Calculated properties

Within HSE06 hybrid DFT, a (101) slab of tetragonal La5Ag4Cu in #123 (film 14.5 angstroms in thickness) is found to have a calculated band-gap energy of 0.00 eV.

Within HISS, a thin (010)-oriented layer of Mg2Zn3Al2 (approximately 10 Å thick, indexed in the ordered unit cell, with Hg on the outermost Mg sites) is found to have a calculated band-gap energy of 0.00 eV.

Within PBEsol+D3(BJ), cubic SrTl in #221 is found to have a calculated band-gap energy of 0.00 eV.

A (100) slab of tetragonal CsBr2 in #139 (film 12.2 angstroms in thickness) was studied in sX-LDA, where its calculated band-gap energy equals 2.22 eV.

A (11-20) slab of trigonal RbCdInCl6 in #149 (film 10.0 angstroms in thickness) was studied in DFT-LDA, where its calculated band-gap energy equals 2.92 eV.

The (100) surface of YCu4Zn2 in I4/mmm (9.5 Å film) was studied in HISS, where its calculated band-gap energy equals 0.00 eV.

A (110) slab of tetragonal MnPd3Ga2 in #123 (film 6.6 angstroms in thickness) was studied in HSE06 hybrid DFT, where its calculated band-gap energy equals 0.00 eV.

Within rVV10, orthorhombic PuSb2 in #64 is found to have a calculated band-gap energy of 0.00 eV.